compound, space group, system, method, result
VHfNbC3, P3m1, "(11-20) surface, 6.2 Å film", HSE12s, density of states within about 0.2 eV of the Fermi level 0.327 states/eV per atom
hexagonal V4ZnAlC2(11-20) slab, P-6m2, 5.8 Å thick, DFT (r2SCAN), density of states within about 0.2 eV of the Fermi level 0.742 states/eV per atom
rhombohedral Ni2Se3(10-11) slab, R-3c, 10.0 Å thick, DFT (r2SCAN), density of states within about 0.2 eV of the Fermi level 0.554 states/eV per atom
tetragonal CeCoSb2, P4/nmm, -, PBEsol+SOC, "density of states within about 0.2 eV of the Fermi level 1.134 states/eV per atom; largest spin moment on one atom 0.992 μB; largest orbital moment on one atom, in size 0.110 μB"